DFT results

| Crystal | Symmetry | Case | Method | Remark | Result |
|---|---|---|---|---|---|
| nickel aluminate | #141 | Sb substituting for Al, sublattice concentration 1/8 | r²SCAN | - | electronic DOS in a window of about ±0.4 eV centered on the Fermi energy 0.163 states/eV per atom; spin polarization near the Fermi level -86.78 %; total magnetic moment per cell 6.039 Bohr magnetons; largest single-site spin moment (m_max) 1.406 Bohr magnetons |
| Ag3Te | #221 | Au substituting for Ag, sublattice concentration 1/24 | AM05 | - | electronic DOS in a window of about ±0.4 eV centered on the Fermi energy 0.226 states/eV per atom |
| Hf5NbIn2 | #12 | Mg substituting for In, sublattice concentration 1/8 | r²SCAN | - | electronic DOS in a window of about ±0.4 eV centered on the Fermi energy 0.825 states/eV per atom |
| NbW2MoB4 | #38 | - | r²SCAN | doubtful: the average over energy may be far from the value at the Fermi level itself, and can even change the other way | electronic DOS in a window of about ±0.4 eV centered on the Fermi energy 0.361 states/eV per atom |
| 1T-vanadium diselenide | #164 | S substituting for Se, sublattice concentration 1/18 | r2SCAN+D3(BJ) | doubtful: the cells may differ in a second way, such as a distortion that only some of them made, so their differences needn't come from the stated change | electronic DOS in a window of about ±0.4 eV centered on the Fermi energy 0.465 states/eV per atom; spin polarization near the Fermi level 70.52 %; total magnetic moment per cell 9.793 Bohr magnetons; largest single-site spin moment (m_max) 1.327 Bohr magnetons |
| NbMo2Se4Te2 | - | Cr substituting for Mo (next to 6 Se) in a sheet, sublattice concentration 1/6 | HSE06 | doubtful: the cells may differ in a second way, such as a distortion that only some of them made, so their differences needn't come from the stated change | electronic DOS in a window of about ±0.4 eV centered on the Fermi energy 0.264 states/eV per atom |
| TiAl2 | #65 | Co substituting for Al (site 3 of 3), sublattice concentration 1/24 | HSE06 | - | electronic DOS in a window of about ±0.4 eV centered on the Fermi energy 0.389 states/eV per atom |
| Ru7Rh2Pt | #187 | Ag substituting for Ru (site 3 of 4), x_Ag = 14.3% | PBEsol | - | electronic DOS in a window of about ±0.4 eV centered on the Fermi energy 1.007 states/eV per atom |
| Ir3NiB3 | R-3 | Se substituting for B, 16.7% Se | r²SCAN | - | electronic DOS in a window of about ±0.4 eV centered on the Fermi energy 0.346 states/eV per atom |
| Mg3Y3IrAgCu | P3 | neutral Mg vacancy, 27-atom cell | r2SCAN+SOC | - | electronic DOS in a window of about ±0.4 eV centered on the Fermi energy 0.697 states/eV per atom |
| TaIrNiZn | #119 | Fe substituting for Ir, sublattice concentration 1/8 | r2SCAN+rVV10 | - | electronic DOS in a window of about ±0.4 eV centered on the Fermi energy 0.376 states/eV per atom |
| Ti3Ir2Ge3 | P-62m | Ga substituting for Ge, 1 in 9 | BLYP | - | electronic DOS in a window of about ±0.4 eV centered on the Fermi energy 0.664 states/eV per atom |
| Ba4GaFeSe2 | #6 | - | PBEsol | - | electronic DOS in a window of about ±0.4 eV centered on the Fermi energy 0.834 states/eV per atom; spin polarization near the Fermi level -29.46 %; largest single-site spin moment (m_max) 2.351 Bohr magnetons; energy of mixing ΔE_mix (reference states: Ba2GaSe and Ba2FeSe, both in space group Cmcm) 11.25 meV per atom |
| Sc2PBi | #194 | As substituting for Bi, sublattice concentration 1/8 | HSE06 | - | electronic DOS in a window of about ±0.4 eV centered on the Fermi energy 0.245 states/eV per atom |
| Nb3WCo2 | #123 | - | HSEsol | - | electronic DOS in a window of about ±0.4 eV centered on the Fermi energy 0.448 states/eV per atom; spin polarization near the Fermi level 30.60 %; largest single-site spin moment (m_max) 1.897 Bohr magnetons |
| Ti5MoBi2 | #139 | Ta substituting for Ti (14-fold site), sublattice concentration 1/20 | PBEsol | - | electronic DOS in a window of about ±0.4 eV centered on the Fermi energy 0.877 states/eV per atom |
| SrMg2Pd | #63 | neutral Sr vacancy, supercell size: 32 atoms | BEEF-vdW | - | electronic DOS in a window of about ±0.4 eV centered on the Fermi energy 0.528 states/eV per atom |
| Sr5Ag2In | #69 | neutral In vacancy, supercell size: 32 atoms | optB88-vdW | - | electronic DOS in a window of about ±0.4 eV centered on the Fermi energy 0.824 states/eV per atom |
| TiPdNiSn | #216 | neutral Ni antisite on the Pd site, supercell size: 32 atoms | HSE06 | - | electronic DOS in a window of about ±0.4 eV centered on the Fermi energy 0.410 states/eV per atom |
| orthorhombic Cu2GeSe3 | Imm2 | - | LDA | doubtful: the average over energy may be far from the value at the Fermi level itself, and can even change the other way | electronic DOS in a window of about ±0.4 eV centered on the Fermi energy 0.206 states/eV per atom |
| Sc4AgCu2Ga | #166 | Pd substituting for Ag, sublattice concentration 1/4 | r²SCAN | - | electronic DOS in a window of about ±0.4 eV centered on the Fermi energy 0.699 states/eV per atom |
| La4As2SbBi | #10 | neutral La vacancy (next to 3 As, 2 Bi and 1 Sb), supercell size: 32 atoms | PBEsol | - | electronic DOS in a window of about ±0.4 eV centered on the Fermi energy 0.408 states/eV per atom |
| In2Al4N3P3 | #8 | - | OFR2 | - | electronic DOS in a window of about ±0.4 eV centered on the Fermi energy 0.100 states/eV per atom |
| HfZrSe2Te2 | #156 | Sc substituting for Zr (site 1 of 2), sublattice concentration 1/6 | vdW-DF3-opt2 | - | electronic DOS in a window of about ±0.4 eV centered on the Fermi energy 0.241 states/eV per atom |